First-principles data

Within LDA, the (10-10) surface of Ni5Si in P-62m (14.7 Å film) (remark: doubtful: it includes the strain energy of another functional's geometry) is found to have a surface energy per unit area of 3.00 J/m2.

Within r2SCAN+D3(BJ), a sheet of ScSe2 is found to have an EA of 4.40 eV.

The (100) facet of LaAuO3 in P2_1/m, #11 (7.6 Å film) was studied in GGA-PBEsol, where its surface energy per unit area equals 0.62 J/m2.

A neutral vacant S site (next to 1 As and 2 In) in a sheet of InAsS3 (20-atom cell) was studied in PBEsol+D3(BJ) (remark: doubtful), where its ionization energy equals 5.51 eV.

Sr3ZnIn in Cmcm, #63 was studied in r2SCAN+D3(BJ)-ATM+SOC (remark: doubtful: it includes the strain energy of another functional's geometry), where its formation energy equals -0.31 eV per atom.

Within HSE06+D3(BJ), Ga6Te4SeS in Cm is found to have an average electron effective mass of 0.31 m₀.

Pd substituting for Si in hafnium orthosilicate in I4_1/amd, #141 (1 in 8) was studied in r²SCAN, where its theoretical max. energy gap near E_F equals 3.658 eV and its theoretical HOMO-LUMO gap equals 1.399 eV. In the lab, undoped HfSiO4 (amorphous) shows a band gap of 6.0 eV.

A neutral vacant Hf site in Hf2Zr5C7 in R-3m, #166 (42-atom cell) was studied in GGA-PBEsol, where its electronic DOS in a window of about ±0.4 eV centered on the Fermi energy equals 0.273 states/eV per atom.